DFT results

We ran r2SCAN on a (10-1) slab of MnPd3O8 [P2/m, #10] and found that its E_surf is 1.19 J m-2.
When a (10-11) slab of GaSiO3 [P-31m, #162] is calculated with r²SCAN+rVV10, the E_surf is 1.38 J m-2.
We ran r2SCAN on a (01-18) slab of ordered Hg0.5Zn0.5S [R3m, #160] and found that its E_surf is 0.34 J m-2.
We ran PBEsol on the (201) surface of TiV5 [C2/m] and found that its E_surf is 2.49 J m-2.
We ran r²SCAN+rVV10 on a (0001) slab of YV6Sn6 [P6/mmm, #191] and found that its E_surf is 1.64 J m-2.
When a (111) slab of K2Na4Be2O5 [P42/mnm, #136] is calculated with r2SCAN, the E_surf is 0.66 J m-2.
When a (110) slab of Co25Al4 [I-43m, #217] is calculated with r2SCAN, the E_surf is 2.23 J m-2.
When a (103) slab of BaCr2As2 [I4/mmm, #139] is calculated with PBEsol, the E_surf is 0.93 J m-2.
We ran r2SCAN on a (10-14) slab of α-NaVO2 and found that its E_surf is 0.92 J m-2.
When a (331) slab of full-Heusler ScAu2Al is calculated with LDA, the E_surf is 1.36 J m-2.
When a (101) slab of MnNiAs [Pnma, #62] is calculated with r2SCAN, the E_surf is 1.04 J m-2.
When a (310) slab of Hg2BeTe3 [Imm2, #44] is calculated with r2SCAN, the E_surf is 0.23 J m-2.
We ran r²SCAN+rVV10 on the (103) surface of ZnIn2Te4 [I-4] and found that its E_surf is 0.52 J m-2.
When the (0001) surface of CaNi4O8 [R-3m] is calculated with r2SCAN, the E_surf is 0.91 J m-2.
We ran r2SCAN on a (211) slab of ZrZn [Pm-3m, #221] and found that its E_surf is 1.90 J m-2.
When a (101) slab of calcium ferrite-type NaTi2O4 is calculated with r2SCAN, the E_surf is 1.12 J m-2.
We ran r2SCAN on a (110) slab of Fe13Ge2 [C2/m, #12] and found that its E_surf is 2.23 J m-2.
We ran r2SCAN on the (0001) surface of Mn3Ge2 [R-3m] and found that its E_surf is 1.34 J m-2.
When a (210) slab of CoSn [P213, #198] is calculated with r2SCAN, the E_surf is 0.74 J m-2.
When a (331) slab of antifluorite lithium telluride [Fm-3m, #225] is calculated with r2SCAN, the E_surf is 0.34 J m-2.
We ran r²SCAN+rVV10 on the (211) surface of Th2Cu2Sn [P4/mbm] and found that its E_surf is 1.45 J m-2.
We ran r2SCAN on the (010) surface of CsAsCl4 [P21] and found that its E_surf is 0.11 J m-2.
We ran r2SCAN on the (10-11) surface of Ti5Si3 [P63/mcm] and found that its E_surf is 2.36 J m-2.
When the (112) surface of Al2CS [I-42d] is calculated with r²SCAN+rVV10, the E_surf is 1.73 J m-2.